Relaxed structures from a DFT study of the reaction H2 → H* + H* (dissociative adsorption) on W(110), with half a layer of O in threefold hollows (2×1)

They can include metastable forms and reference structures, such as a clean host or a free molecule. Learned potentials proposed many of the starting structures, and made any amorphous part.

A slab (H2O8W64), relaxed in r2SCAN+rVV10 with the first 32 atoms held:
74
Lattice="10.9511 0 0 -3.6504 10.3248 0 0 0 22.5" pbc="T T F"
W 0.913 1.291 6
W 3.65 1.291 6
W 6.388 1.291 6
W 9.126 1.291 6
W 0 3.872 6
W 2.738 3.872 6
W 5.475 3.872 6
W 8.213 3.872 6
W -0.913 6.453 6
W 1.825 6.453 6
W 4.563 6.453 6
W 7.301 6.453 6
W -1.825 9.034 6
W 0.913 9.034 6
W 3.65 9.034 6
W 6.388 9.034 6
W 0 0 8.235
W 2.738 0 8.235
W 5.476 0 8.235
W 8.213 0 8.235
W -0.913 2.581 8.235
W 1.825 2.581 8.235
W 4.563 2.581 8.235
W 7.301 2.581 8.235
W -1.825 5.162 8.235
W 0.913 5.162 8.235
W 3.65 5.162 8.235
W 6.388 5.162 8.235
W -2.738 7.744 8.235
W 0 7.744 8.235
W 2.738 7.744 8.235
W 5.475 7.744 8.235
W 0.903 1.3 10.499
W 3.633 1.302 10.46
W 6.378 1.299 10.502
W 9.108 1.302 10.46
W -0.01 3.881 10.5
W 2.72 3.884 10.461
W 5.466 3.882 10.5
W 8.195 3.883 10.46
W -0.922 6.463 10.5
W 1.807 6.465 10.46
W 4.554 6.463 10.501
W 7.283 6.465 10.461
W -1.834 9.044 10.5
W 0.895 9.046 10.46
W 3.642 9.043 10.5
W 6.37 9.045 10.461
W 5.376 0.081 12.667
W 10.851 0.081 12.663
W 1.841 2.556 12.716
W 7.317 2.557 12.716
W 4.464 2.663 12.662
W 9.94 2.663 12.663
W 0.929 5.137 12.717
W 6.404 5.138 12.717
W 3.551 5.245 12.664
W 9.027 5.245 12.664
W 0.017 7.719 12.715
W 5.491 7.719 12.718
W 2.639 7.825 12.663
W 8.114 7.824 12.664
W -0.898 10.3 12.715
W 4.579 10.3 12.717
O 1.334 0.905 13.855
O 6.81 0.909 13.855
O 0.42 3.488 13.855
O 5.896 3.487 13.855
O -0.491 6.069 13.855
O 4.985 6.069 13.856
O -1.401 8.65 13.854
O 4.07 8.651 13.856
H 4.476 0.037 16.11
H 1.11 9.674 16.11

A slab (H2O8W64), relaxed in r2SCAN+rVV10 with the first 32 atoms held:
74
Lattice="10.9511 0 0 -3.6504 10.3248 0 0 0 22.5" pbc="T T F"
W 0.913 1.291 6
W 3.65 1.291 6
W 6.388 1.291 6
W 9.126 1.291 6
W 0 3.872 6
W 2.738 3.872 6
W 5.475 3.872 6
W 8.213 3.872 6
W -0.913 6.453 6
W 1.825 6.453 6
W 4.563 6.453 6
W 7.301 6.453 6
W -1.825 9.034 6
W 0.913 9.034 6
W 3.65 9.034 6
W 6.388 9.034 6
W 0 0 8.235
W 2.738 0 8.235
W 5.476 0 8.235
W 8.213 0 8.235
W -0.913 2.581 8.235
W 1.825 2.581 8.235
W 4.563 2.581 8.235
W 7.301 2.581 8.235
W -1.825 5.162 8.235
W 0.913 5.162 8.235
W 3.65 5.162 8.235
W 6.388 5.162 8.235
W -2.738 7.744 8.235
W 0 7.744 8.235
W 2.738 7.744 8.235
W 5.475 7.744 8.235
W 0.903 1.301 10.499
W 3.632 1.302 10.461
W 6.378 1.3 10.5
W 9.108 1.302 10.461
W -0.01 3.881 10.5
W 2.719 3.883 10.461
W 5.466 3.882 10.499
W 8.195 3.883 10.461
W -0.922 6.462 10.499
W 1.807 6.464 10.461
W 4.554 6.463 10.499
W 7.283 6.465 10.462
W -1.835 9.044 10.5
W 0.895 9.046 10.462
W 3.641 9.044 10.499
W 6.37 9.045 10.462
W 5.376 0.083 12.665
W 10.853 0.084 12.664
W 1.841 2.556 12.718
W 7.316 2.557 12.717
W 4.464 2.665 12.662
W 9.94 2.665 12.663
W 0.929 5.138 12.717
W 6.403 5.138 12.717
W 3.552 5.246 12.664
W 9.027 5.246 12.664
W 0.015 7.719 12.716
W 5.49 7.719 12.717
W 2.639 7.827 12.662
W 8.114 7.827 12.664
W -0.898 10.3 12.716
W 4.579 10.3 12.717
O 1.335 0.908 13.856
O 6.811 0.911 13.856
O 0.421 3.49 13.856
O 5.896 3.49 13.856
O -0.491 6.07 13.856
O 4.984 6.071 13.857
O -1.401 8.653 13.857
O 4.07 8.653 13.856
H 0.994 9.636 15.896
H 1.288 10.278 16.133

A slab (H2O8W64), relaxed in r2SCAN+rVV10 with the first 32 atoms held:
74
Lattice="10.9511 0 0 -3.6504 10.3248 0 0 0 22.5" pbc="T T F"
W 0.913 1.291 6
W 3.65 1.291 6
W 6.388 1.291 6
W 9.126 1.291 6
W 0 3.872 6
W 2.738 3.872 6
W 5.476 3.872 6
W 8.213 3.872 6
W -0.913 6.453 6
W 1.825 6.453 6
W 4.563 6.453 6
W 7.301 6.453 6
W -1.825 9.034 6
W 0.913 9.034 6
W 3.65 9.034 6
W 6.388 9.034 6
W 0 0 8.235
W 2.738 0 8.235
W 5.476 0 8.235
W 8.213 0 8.235
W -0.913 2.581 8.235
W 1.825 2.581 8.235
W 4.563 2.581 8.235
W 7.301 2.581 8.235
W -1.825 5.162 8.235
W 0.913 5.162 8.235
W 3.65 5.162 8.235
W 6.388 5.162 8.235
W -2.738 7.744 8.235
W 0 7.744 8.235
W 2.738 7.744 8.235
W 5.476 7.744 8.235
W 0.901 1.3 10.503
W 3.634 1.302 10.455
W 6.378 1.299 10.494
W 9.112 1.301 10.464
W -0.012 3.88 10.504
W 2.723 3.883 10.456
W 5.464 3.882 10.489
W 8.2 3.884 10.467
W -0.919 6.46 10.502
W 1.807 6.467 10.459
W 4.55 6.464 10.494
W 7.283 6.466 10.465
W -1.834 9.042 10.503
W 0.892 9.049 10.459
W 3.638 9.045 10.5
W 6.37 9.046 10.461
W 5.376 0.097 12.661
W 10.852 0.085 12.672
W 1.837 2.561 12.709
W 7.286 2.555 12.709
W 4.468 2.684 12.652
W 9.94 2.663 12.69
W 0.92 5.145 12.709
W 6.354 5.146 12.699
W 3.548 5.256 12.661
W 9.016 5.257 12.696
W 0.006 7.718 12.713
W 5.467 7.74 12.709
W 2.631 7.831 12.669
W 8.103 7.842 12.672
W -0.903 10.298 12.716
W 4.574 10.31 12.72
H 8.777 3.555 13.841
O 1.329 0.907 13.858
O 6.802 0.888 13.868
O 0.469 3.486 13.866
O 5.902 3.477 13.872
O -0.428 6.079 13.88
O 4.975 6.09 13.861
H 7.847 6.114 13.851
O -1.392 8.66 13.865
O 4.052 8.661 13.858

A slab (H2O8W64), relaxed in r2SCAN+rVV10 with the first 32 atoms held:
74
Lattice="10.9511 0 0 -3.6504 10.3248 0 0 0 22.5" pbc="T T F"
W 0.913 1.291 6
W 3.65 1.291 6
W 6.388 1.291 6
W 9.126 1.291 6
W 0 3.872 6
W 2.738 3.872 6
W 5.475 3.872 6
W 8.213 3.872 6
W -0.913 6.453 6
W 1.825 6.453 6
W 4.563 6.453 6
W 7.301 6.453 6
W -1.825 9.034 6
W 0.913 9.034 6
W 3.65 9.034 6
W 6.388 9.034 6
W 0 0 8.235
W 2.738 0 8.235
W 5.476 0 8.235
W 8.213 0 8.235
W -0.913 2.581 8.235
W 1.825 2.581 8.235
W 4.563 2.581 8.235
W 7.301 2.581 8.235
W -1.825 5.162 8.235
W 0.913 5.162 8.235
W 3.65 5.162 8.235
W 6.388 5.162 8.235
W -2.738 7.744 8.235
W 0 7.744 8.235
W 2.738 7.744 8.235
W 5.475 7.744 8.235
W 0.899 1.301 10.495
W 3.633 1.303 10.465
W 6.381 1.297 10.504
W 9.108 1.304 10.458
W -0.012 3.883 10.5
W 2.72 3.884 10.462
W 5.467 3.88 10.504
W 8.193 3.886 10.459
W -0.923 6.462 10.495
W 1.811 6.464 10.463
W 4.551 6.462 10.504
W 7.284 6.465 10.456
W -1.836 9.044 10.49
W 0.899 9.046 10.466
W 3.639 9.043 10.505
W 6.372 9.046 10.457
W 5.365 0.096 12.697
W 10.848 0.092 12.662
W 1.817 2.577 12.708
W 7.307 2.557 12.712
W 4.453 2.679 12.673
W 9.932 2.667 12.669
W 0.924 5.147 12.72
W 6.399 5.136 12.717
W 3.55 5.247 12.673
W 9.027 5.258 12.663
W -0.014 7.717 12.709
W 5.486 7.722 12.71
W 2.639 7.823 12.69
W 8.117 7.844 12.653
W -0.947 10.308 12.698
W 4.571 10.307 12.709
H 4.206 0.969 13.849
H 1.475 8.717 13.84
O 1.326 0.925 13.861
O 6.873 0.915 13.879
O 0.401 3.497 13.857
O 5.909 3.497 13.866
O -0.498 6.048 13.868
O 4.98 6.068 13.858
O -1.399 8.638 13.87
O 4.117 8.648 13.866

A slab (H2O8W64), relaxed in r2SCAN+rVV10 with the first 32 atoms held:
74
Lattice="10.9511 0 0 -3.6504 10.3248 0 0 0 22.5" pbc="T T F"
W 0.913 1.291 6
W 3.65 1.291 6
W 6.388 1.291 6
W 9.126 1.291 6
W 0 3.872 6
W 2.738 3.872 6
W 5.476 3.872 6
W 8.213 3.872 6
W -0.913 6.453 6
W 1.825 6.453 6
W 4.563 6.453 6
W 7.301 6.453 6
W -1.825 9.034 6
W 0.913 9.034 6
W 3.65 9.034 6
W 6.388 9.034 6
W 0 0 8.235
W 2.738 0 8.235
W 5.476 0 8.235
W 8.213 0 8.235
W -0.913 2.581 8.235
W 1.825 2.581 8.235
W 4.563 2.581 8.235
W 7.301 2.581 8.235
W -1.825 5.162 8.235
W 0.913 5.162 8.235
W 3.65 5.162 8.235
W 6.388 5.162 8.235
W -2.738 7.744 8.235
W 0 7.744 8.235
W 2.738 7.744 8.235
W 5.476 7.744 8.235
W 0.899 1.302 10.493
W 3.633 1.304 10.465
W 6.381 1.297 10.503
W 9.108 1.304 10.459
W -0.012 3.883 10.499
W 2.72 3.884 10.462
W 5.467 3.881 10.503
W 8.193 3.887 10.459
W -0.923 6.462 10.494
W 1.811 6.465 10.464
W 4.551 6.463 10.503
W 7.284 6.465 10.456
W -1.836 9.044 10.489
W 0.899 9.047 10.466
W 3.638 9.043 10.504
W 6.373 9.046 10.457
W 5.366 0.098 12.696
W 10.848 0.095 12.66
W 1.816 2.577 12.708
W 7.307 2.557 12.713
W 4.453 2.681 12.672
W 9.932 2.67 12.668
W 0.924 5.148 12.719
W 6.398 5.136 12.717
W 3.551 5.25 12.672
W 9.027 5.262 12.661
W -0.014 7.719 12.709
W 5.485 7.723 12.71
W 2.639 7.826 12.689
W 8.118 7.846 12.652
W -0.948 10.308 12.698
W 4.571 10.307 12.709
H 4.205 0.969 13.849
H 1.472 8.711 13.841
O 1.326 0.928 13.861
O 6.875 0.917 13.88
O 0.4 3.5 13.857
O 5.909 3.5 13.866
O -0.497 6.052 13.869
O 4.98 6.07 13.859
O -1.399 8.642 13.872
O 4.117 8.65 13.867
